Simulation summary

When MoNbS2Se2 (Imm2, no. 44) is calculated with HSEsol, the density of states within about 0.4 eV of the Fermi level is 0.268 states/eV per atom.

When a substitutional Be impurity at the Sn site (BeSn) in Ti3Sn intermetallic (Pm-3m, no. 221) (1 in 8) is calculated with LDA, the substitution energy is 1.28 eV.

We ran r²SCAN on a neutral Nb vacancy (site 4 of 4) in Nb4VC2N3 (P3m1) (40-atom cell) and found that its density of states within about 0.4 eV of the Fermi level is 0.403 states/eV per atom.

When the vanadium tungsten molybdenum silicide VWMo2Si8 (Cmm2, no. 35) is calculated with HISS+SOC, the density of states within about 0.4 eV of the Fermi level is 0.202 states/eV per atom.